Compound  System  Theory  Remark  Transition-state energy relative to the separated reactants [eV]  Barrier height measured from the adsorbed state [eV]
amorphous Al2O3 with 7.2 OH per nm²  reaction [C2H3O2]* + AlMe2(OiPr) → Me* + [C2H3O2]AlMe(OiPr)* (AlMe2(OiPr) = isopropoxodimethylaluminium) at a full inhibitor layer of acetic acid (bound by AcOH + OH* → C2H3O2* + H2O; 5.4 per nm²), less one molecule per cell,, 1.11 nm² cell  ωB97M-V//r2SCAN+rVV10  not checked against measurements; an unconfirmed saddle; one patch of a glass that a learned potential made; the reference layer relaxed to a lower form; the slab has a lower form  0.28  2.01